DFT results

DFT-r2SCAN gives the (110) surface of YCo2RhSi2 [Imma] (ending in half a plane of Rh over Si) an outward relaxation of surface Rh atoms relative to the slab center of -0.26 Å.
r2SCAN+rVV10 gives a (100) slab of cesium thiocyanate (CsSCN) [Pnma, No. 62] (S-terminated, with C (out of CsC), N, Cs (out of CsC) and S beneath) an outward relaxation of surface S atoms relative to the slab center of -0.19 Å.
r2SCAN+rVV10 predicts that Ba5Fe4S11 (100) [Pmn21, No. 31] (S-terminated, with Ba and BaS beneath) has an outward relaxation of surface S atoms relative to the slab center of -0.16 Å.
DFT-r2SCAN predicts that Hg2CdZnS4 (102) [I-42m, No. 121] (S-terminated, with Hg2CdZnS2 beneath) has an outward relaxation of surface S atoms relative to the slab center of 0.12 Å.
DFT-r2SCAN gives YZnPO (10-11) [R-3m, No. 166] (Zn-terminated, with P and O beneath) an outward relaxation of surface Zn atoms relative to the slab center of -0.86 Å.
DFT-r2SCAN gives ErCuIn (10-10) [P-62m, No. 189] (terminated by half a layer of ErCuIn, with In beneath) an outward relaxation of surface Cu atoms relative to the slab center of -0.22 Å, an outward relaxation of surface Er atoms relative to the slab center of -0.28 Å and an outward relaxation of surface In atoms relative to the slab center of 0.14 Å.
DFT-r2SCAN gives a (211) slab of chromium nitride (CrN) [Immm, No. 71] (N-terminated, with Cr beneath) an outward relaxation of surface N atoms relative to the slab center of -0.20 Å.
r2SCAN+rVV10 gives the (001) surface of Sc5SiTe5 [C2/m] (ending in half a plane of Te over Te and Sc) an outward relaxation of surface Te atoms relative to the slab center of 0.07 Å.
DFT-r2SCAN gives the (100) surface of YNiIn2 [Cmcm] (ending in YNiIn2 over YNiIn2) an outward relaxation of surface Y atoms relative to the slab center of -0.12 Å, an outward relaxation of surface Ni atoms relative to the slab center of -0.13 Å and an outward relaxation of surface In atoms relative to the slab center of 0.14 Å.
DFT-r2SCAN predicts that the (001) surface of LaMgGe [P4/nmm] (ending in La over Ge) has an outward relaxation of surface La atoms relative to the slab center of -0.02 Å.
DFT-r2SCAN predicts that Y2MgSi2 (201) [P4/mbm, No. 127] (Si-terminated, with Y beneath) has an outward relaxation of surface Si atoms relative to the slab center of -0.05 Å.
r2SCAN+rVV10 predicts that the (001) surface of (NH4)2PaF7 [P21/c] (ending in half a plane of H over H) has an outward relaxation of surface H atoms relative to the slab center of -0.12 Å.
DFT-r2SCAN predicts that HfTaC2 (110) [P4/mmm, No. 123] (HfTaC2-terminated, with HfTaC2 beneath) has an outward relaxation of surface Hf atoms relative to the slab center of -0.04 Å, an outward relaxation of surface Ta atoms relative to the slab center of -0.18 Å and an outward relaxation of surface C atoms relative to the slab center of 0.01 Å.
DFT-r2SCAN predicts that the (01-11) surface of La2O2Se [P-3m1] (ending in O over La) has an outward relaxation of surface O atoms relative to the slab center of -0.28 Å.
DFT-r2SCAN gives the (10-11) surface of Y5Ge3 [P63/mcm] (ending in half a plane of Y over Ge) an outward relaxation of surface Y atoms relative to the slab center of -0.30 Å.
DFT-r2SCAN gives alpha-hafnium (10-10) (Hf-terminated, with Hf beneath) an outward relaxation of surface Hf atoms relative to the slab center of -0.10 Å.